First-principles data

Q: What does HSE06 give for tetragonal LaRu2Si2N in I4/mmm (+3% uniaxial strain along [110], other dimensions held)?
A: The mean density of states in a window of roughly ±0.2 eV centred on EF is 0.126 states/eV per atom, the E(ε) − E(0) is 12.55 meV/atom and the axial stress under uniaxial loading (tensile positive) is 8.149 GPa.

Task: estimate the PBEsol result for orthorhombic FeB4 in Immm.
Answer: mean density of states in a window of roughly ±0.2 eV centred on EF 0.192 states/eV per atom

Task: estimate the HSE12s result for L12 PtPd3.
Answer: mean density of states in a window of roughly ±0.2 eV centred on EF 1.221 states/eV per atom and average electron speed at the Fermi level 3.325 10⁵ m/s

Task: estimate the LDA result for tetragonal CaFe2Si2N in I4/mmm.
Answer: mean density of states in a window of roughly ±0.2 eV centred on EF 0.536 states/eV per atom, spin polarization ratio near the Fermi energy -25.05 % and highest spin moment of any atom 1.413 Bohr magnetons

Task: estimate the PBEsol result for monoclinic Y2AuZn in Pm.
Answer: mean density of states in a window of roughly ±0.2 eV centred on EF 0.783 states/eV per atom, average electron speed at the Fermi level 2.742 10⁵ m/s, Hill shear modulus 25.68 GPa, Young's modulus E in the Hill approximation 69.05 GPa, Drude plasma energy ħω_p averaged over directions 3.001 eV and bulk resistivity × MFP, directional mean 19.33 10⁻¹⁶ Ω m²

Q: What does HSE06 give for tetragonal Sc2ZnAl in P4/mmm (+3% biaxial strain in the (110) plane)?
A: The mean density of states in a window of roughly ±0.2 eV centred on EF is 0.436 states/eV per atom, the average electron speed at the Fermi level is 4.649 10⁵ m/s, the E(ε) − E(0) is 18.88 meV/atom and the mean in-plane stress σ∥ (positive = tensile) is 4.947 GPa.

Task: estimate the MS-PBEl result for tetragonal Sc2MnAuC in P4/mmm (at 4 GPa) (remark: not the ground state).
Answer: mean density of states in a window of roughly ±0.2 eV centred on EF 0.449 states/eV per atom, spin polarization ratio near the Fermi energy 8.93 % and highest spin moment of any atom 3.296 Bohr magnetons

Task: estimate the HISS result for tetragonal TiMoCo6 in P4/mmm.
Answer: mean density of states in a window of roughly ±0.2 eV centred on EF 0.310 states/eV per atom

Q: What does HSE06 give for orthorhombic WOF3 in Cmcm (+2.4% biaxial strain in the (100) plane)?
A: The mean density of states in a window of roughly ±0.2 eV centred on EF is 0.428 states/eV per atom.

Q: What does HSE06 give for HfNbCAl in P63mc?
A: The mean density of states in a window of roughly ±0.2 eV centred on EF is 0.249 states/eV per atom.

Task: estimate the HSE06 result for Ti2GaB6 in R-3m.
Answer: mean density of states in a window of roughly ±0.2 eV centred on EF 0.150 states/eV per atom

Q: What does PBEsol give for cubic W3Ti in Fm-3m (on the lattice of W3Mo) (remark: doubtful)?
A: The mean density of states in a window of roughly ±0.2 eV centred on EF is 0.781 states/eV per atom.

Task: estimate the rVV10 result for GeSnO in P3m1.
Answer: mean density of states in a window of roughly ±0.2 eV centred on EF 0.589 states/eV per atom and average electron speed at the Fermi level 5.835 10⁵ m/s

Q: What does PBEsol give for cubic TiRu2In in Fm-3m?
A: The mean density of states in a window of roughly ±0.2 eV centred on EF is 1.035 states/eV per atom, the average electron speed at the Fermi level is 2.715 10⁵ m/s, the Hill shear modulus is 77.62 GPa, the Young's modulus E in the Hill approximation is 207.7 GPa, the second-order elastic constant C11 is 292.1 GPa and the second-order elastic constant C12 is 174.0 GPa.

Q: What does HSE12s+SOC give for Co2SiGe2 in P-3m1?
A: The mean density of states in a window of roughly ±0.2 eV centred on EF is 0.244 states/eV per atom.

Task: estimate the PBEsol result for tetragonal SnTiGe2Te2 in P4mm.
Answer: mean density of states in a window of roughly ±0.2 eV centred on EF 0.435 states/eV per atom